First-principles data

r2SCAN+rVV10 run on Ru(0001) surface with a 1/4 ML p(2×2) oxygen adlayer in hcp hollow sites, surface Ru atom (bonded to 9 Ru, and to Cl of the adsorbate; 1.2 Å below the adsorbate-free surface's top heavy atom; one of 2 alike) beside intact adsorbed HfCl4, coverage 0.99 × 10¹⁴ cm⁻² finished: min. Ru-Ru bond distance = 2.59 Å, maximum bond distance r_max(Ru–Ru) = 2.73 Å, ruthenium–chlorine bond distance to the adsorbate = 2.49 Å